Calculated properties

Crystal  Space group  System  Theory  Result
Al2O3  No. 148  oxygen-site phosphorus, 1 in 24  PBEsol  net spin moment of the cell 1 μB; largest spin moment on one atom 0.274 μB
CuPt-ordered InGaP2  No. 160  indium-site zinc, 1 in 7  PBE  lattice constant a 4.014 Å; lattice constant c 19.89 Å; mean distance from the doped site to its 4 nearest neighbours 2.373 Å; change in volume per atom -2.148 %